DFT-LDA predicts that Ru3Ir (space group Pmm2) has a density of states within about 0.2 eV of the Fermi level of 0.774 states/eV per atom and a mean Fermi velocity of 6.056 10⁵ m/s. hybrid DFT (HSE06) gives Sr3Al2SnGe (space group Imm2) a density of states within about 0.2 eV of the Fermi level of 0.248 states/eV per atom, a shear modulus (Hill average) of 30.15 GPa, a Young's modulus (Hill average) of 72.50 GPa, a Poisson's ratio (Hill average) of 0.202, a longitudinal speed of sound in a polycrystal of 4.496 km/s and a transverse speed of sound in a polycrystal of 2.747 km/s. r²SCAN+D3(BJ) gives ordered Hf0.5Zr0.5SeTe (space group P-3m1) a density of states within about 0.2 eV of the Fermi level of 0.202 states/eV per atom. HSE12s predicts that LaTiC (space group Pmmn) (on the lattice of LaScC) has a density of states within about 0.2 eV of the Fermi level of 0.901 states/eV per atom. vdW-DF2 predicts that Mo2RuRh3Si2 (space group I4mm) (-0.8% uniaxial strain along [110]) has a density of states within about 0.2 eV of the Fermi level of 0.484 states/eV per atom. hybrid DFT (HSE06) predicts that Li2Cu (space group P4/mmm) (on the lattice of Ag2Cu) has a density of states within about 0.2 eV of the Fermi level of 0.319 states/eV per atom. HSE03 gives ScNi4Ga (space group Cmmm) a density of states within about 0.2 eV of the Fermi level of 0.407 states/eV per atom. MS-B86bl predicts that YHfZn2 (space group P4/mmm) has a density of states within about 0.2 eV of the Fermi level of 0.700 states/eV per atom and a mean Fermi velocity of 2.586 10⁵ m/s. hybrid DFT (HSE06) predicts that ZrNbSn (space group I4/mmm) (+3% biaxial strain in the (110) plane, other dimensions held) has a density of states within about 0.2 eV of the Fermi level of 0.438 states/eV per atom, an energy relative to the unstrained cell of 39.06 meV/atom and a mean in-plane stress, positive in tension of 9.181 GPa. rSCAN gives TaCr2Mn (space group F-43m) (+1.2% biaxial strain in the (111) plane) a density of states within about 0.2 eV of the Fermi level of 0.513 states/eV per atom and a mean Fermi velocity of 2.524 10⁵ m/s. rev-vdW-DF2+SOC predicts that PtRuNi2Si2 (space group P4mm) has a density of states within about 0.2 eV of the Fermi level of 0.716 states/eV per atom. r²SCAN+SOC predicts that YCdCu (space group I4mm) has a density of states within about 0.2 eV of the Fermi level of 0.599 states/eV per atom and a mean Fermi velocity of 5.250 10⁵ m/s. hybrid DFT (HSE06) gives TaW2Mo2 (space group I4/mmm) a density of states within about 0.2 eV of the Fermi level of 0.250 states/eV per atom. DFT (r2SCAN) gives ordered TaIn0.5Al0.5 (space group I-4m2) a density of states within about 0.2 eV of the Fermi level of 0.546 states/eV per atom, a mean Fermi velocity of 4.621 10⁵ m/s, a Drude plasma energy (mean over directions) of 4.485 eV, a Drude plasma energy (in the basal plane) of 3.659 eV, a Drude plasma energy (along c) of 5.793 eV and a resistivity times mean free path, ρλ (mean over directions) of 12.93 10⁻¹⁶ Ω m². DFT (r2SCAN) gives WPdCo (space group Cmcm) a density of states within about 0.2 eV of the Fermi level of 0.727 states/eV per atom. vdW-DF-cx predicts that Y3SbTe2 (space group Immm) has a density of states within about 0.2 eV of the Fermi level of 0.497 states/eV per atom. hybrid DFT (HSE06) predicts that SrZn2 (space group I41/amd) has a density of states within about 0.2 eV of the Fermi level of 0.637 states/eV per atom. DFT (PBEsol) predicts that PtAg (space group Pmmn) has a density of states within about 0.2 eV of the Fermi level of 0.433 states/eV per atom, a mean Fermi velocity of 7.200 10⁵ m/s, a Drude plasma energy (mean over directions) of 6.809 eV and a resistivity times mean free path, ρλ (mean over directions) of 8.687 10⁻¹⁶ Ω m². HISS predicts that Ti2PtRe (space group P4/mmm) has a density of states within about 0.2 eV of the Fermi level of 0.379 states/eV per atom and a mean Fermi velocity of 4.651 10⁵ m/s. DFT (r2SCAN) gives AuCoP (space group P4/nmm) a density of states within about 0.2 eV of the Fermi level of 0.685 states/eV per atom. rev-vdW-DF2 predicts that Al5Si (space group P-62m) has a density of states within about 0.2 eV of the Fermi level of 0.468 states/eV per atom. DFT (PBEsol) gives NbSi2 (space group Cmcm) (+1.2% biaxial strain in the (001) plane) a density of states within about 0.2 eV of the Fermi level of 0.425 states/eV per atom, an energy relative to the unstrained cell of 3.599 meV/atom and a mean in-plane stress, positive in tension of 3.254 GPa. rMS-RPBEl gives Y2NiIn (space group P4/mmm) a density of states within about 0.2 eV of the Fermi level of 0.621 states/eV per atom. hybrid DFT (HSE06) gives TiMoC (space group P31m) a density of states within about 0.2 eV of the Fermi level of 0.419 states/eV per atom. OFR2 gives Sc4MoAl3 (space group I4/mmm) a density of states within about 0.2 eV of the Fermi level of 0.475 states/eV per atom. DFT-LDA gives TiIrCo2 (space group P4/mmm) a density of states within about 0.2 eV of the Fermi level of 1.067 states/eV per atom and a mean Fermi velocity of 3.146 10⁵ m/s. DFT (r2SCAN) predicts that Zr2Ir3Cd2 (space group R-3m) (-2.4% uniaxial strain along [1-100]) has a density of states within about 0.2 eV of the Fermi level of 0.472 states/eV per atom, an energy relative to the unstrained cell of 5.787 meV/atom and a uniaxial stress, positive in tension of -4.143 GPa. mBEEF predicts that ScZrSnN (space group P63mc) (on the lattice of ScTiSnN) has a density of states within about 0.2 eV of the Fermi level of 0.346 states/eV per atom. hybrid DFT (HSE06) predicts that TaNi3 (space group P63/mmc) has a density of states within about 0.2 eV of the Fermi level of 0.356 states/eV per atom. DFT (PBEsol) predicts that ordered ZnSe0.6Te0.4 (space group C2/m) has a density of states within about 0.2 eV of the Fermi level of 0.236 states/eV per atom. DFT (PBEsol) gives SrCa2Ga4 (space group Immm) (+2.4% biaxial strain in the (001) plane) a density of states within about 0.2 eV of the Fermi level of 0.604 states/eV per atom, an energy relative to the unstrained cell of 7.469 meV/atom and a mean in-plane stress, positive in tension of 1.714 GPa. DFT (r2SCAN) gives KBaV2O6 (space group Fm-3m) (on the lattice of KBaTa2O6) a density of states within about 0.2 eV of the Fermi level of 0.206 states/eV per atom, a spin polarisation near the Fermi level of 97.84 % and a largest spin moment on one atom of 0.642 μB.